Within ωB97M-V/SMD//B3LYP-D4 with no outer waters, aqueous [CeF(H2O)7]²⁺ (distorted dodecahedral, doublet) is found to have a Ce–F Wiberg bond index of 0.75, a lowest Ce–O(H2O) WBI of 0.24 and a maximum Ce–OH₂ Wiberg bond index of 0.30.